DFT results

r²SCAN run on SrEr₂S₄ in Pnma, #62 finished: mean Sr on-site force constant = 67 N/m, mean Er on-site force constant = 142 N/m, mean S on-site force constant = 106 N/m